DFT results

Cu9Sc5Se12 (P31m) by r²SCAN+rVV10 => formation energy with respect to competing phases 39 meV per atom
hexagonal Ba4Al6O13 (P6_3mc) by r2SCAN => cell volume per atom 18 Å^3/atom
tetragonal AcCd2Al2 (I4/mmm) by r2SCAN => cell volume per atom 24 Å^3/atom
tetragonal SnGeSi2 (I-42d) by Boltzmann equation in the hybrid HSE06 => coherence fraction κC/κL at 300 K (HSE06, BTE) 0.35 %, ratio of maximum to minimum directional lattice thermal conductivity at 300 K from the Boltzmann transport equation with HSE06 1.12, lowest directional lattice thermal conductivity at 300 K from the Boltzmann transport equation with HSE06 52.78 W/m-K, phonon ⟨Γ/ω⟩ at 300 K (HSE06, BTE) 0.18 %, directionally averaged HSE06 κL at 300 K 56.99 W/m-K
tetragonal LiTe2 (I4/mmm) by vdW-DF3-opt2 => magnetization M 0.0 Bohr magnetons per atom
Pb4Sn2Sb2O13 (C2221), (011) surface by r2SCAN => surface energy per unit area 1.1 J m⁻²
cubic BaCdTi2O6 (Fm-3m), (211) surface by r2SCAN (remark: perhaps lowered by a distortion) => surface energy per unit area 1.5 J m⁻²
trigonal BiGeSbO6 (P312) by vdW-DF-cx => cell volume per atom 13 Å^3/atom
hexagonal GaGeSe (P6_3mc) by r²SCAN+rVV10 => shear modulus G 24 GPa, E-modulus 59 GPa
tetragonal K3CuO2 (P4_2/mnm) by r²SCAN+U => cell volume per atom 21 Å^3/atom
rhombohedral BaSrO2 (R-3m), temperature: 600, bands: hse06, doping: 21 by r²SCAN's bands fitted to HSE06's (with spin-orbit coupling) => HSE06+SOC band gap of the bands used (negative for band overlap) 3.94 eV
Heusler LiAg2Sn (Fm-3m) by r2SCAN => rms Fermi velocity 12.53 10⁵ m/s, plasma energy along the a direction 7.19 eV, plasma frequency ωp along b 7.19 eV, Drude plasma frequency for E ∥ c 7.19 eV
orthorhombic CdSbAs (I2_12_12_1) by HSE06 => calculated lowest direct bandgap 1.18 eV
monoclinic gallium vanadate (P2/c) by HSEsol => optical permittivity ε_opt 2.99, minimum optical phonon frequency at q = 0 43 cm⁻¹, top of the phonon spectrum at Γ with the LO–TO correction applied 1066 cm⁻¹
orthorhombic Mo3O7F2 (Amm2) by r2SCAN => shear modulus G 87 GPa, E-modulus 227 GPa
cubic Sr3PbO4 (I-43m) by r2SCAN => E_form -2.5 eV/atom
trigonal SrLaFe9Pt3InSb36 (P3), (20-21) surface, spin-unpolarized by r2SCAN => surface energy per unit area 0.9 J m⁻²
tetragonal Ge5SbTe4 (I4/mmm) by r²SCAN+rVV10 => calculated VBM–CBM gap 0.0 eV
trigonal ScIr2O6 (P-31m) by r²SCAN, from the optical spectrum => ωp,intra 1.69 eV
tetragonal Cs2MgHfO4 (I-4) by PBE0 => calculated lowest direct bandgap 5.84 eV, crystal density 5.42 g/cm³, formation energy with respect to competing phases 58 meV per atom
orthorhombic GaAl3N4 (Pmn2_1) by r2SCAN => electronic dielectric constant used for the polaron calculation 4.47, static dielectric constant used in the polaron calculation 8.6
orthorhombic PtSnO4 (P2_12_12) by r2SCAN => cell volume per atom 11 Å^3/atom
rhombohedral Ti2Nb2C3Cl2 (R-3m) by vdW-DF3-opt2 => crystal density 5.37 g/cm³, formation energy with respect to competing phases 3 meV per atom, N(EF) 0.42 per eV per atom
orthorhombic RbNaAl2(CN2)4 (P2_12_12) by Boltzmann equation in r²SCAN => relative coherence contribution to the lattice thermal conductivity at 300 K (r2SCAN) 37 %, max-to-min anisotropy ratio of the phonon thermal conductivity at 300 K from r²SCAN BTE calculations 1.50, lowest directional κL at 300 K (r2SCAN, phonon BTE) 1.54 W/m-K, mean phonon Γ/ω (r2SCAN, 300 K) 3.4 %, BTE-calculated mean phonon thermal conductivity κph at 300 K using the r²SCAN functional 1.97 W/m-K
full-Heusler ScPd2Sn by r2SCAN => E_form -0.9 eV/atom
triclinic GeWO5 (P-1) by r²SCANh => E_form -2.0 eV/atom
tetragonal Ba2CuTeO6 (I4/mmm) by r²SCAN+U => calculated VBM–CBM gap 1.4 eV
orthorhombic PbLuMn2Te8 (Amm2) by r²SCAN+rVV10 => calculated VBM–CBM gap 0.0 eV
orthorhombic NbTeSe (Imm2), (010) surface by PBEsol => surface energy per unit area 0.0 J m⁻²
MgBe3Se4 (I-42m) by HSE06 => calculated VBM–CBM gap 3.5 eV
triclinic Cs4LiSn8TeI3Cl16 (P1) by HSEsol => cell volume per atom 35 Å^3/atom
rhombohedral K2Cu3S2I (R-3m) by r²SCAN+rVV10 => cell volume per atom 28 Å^3/atom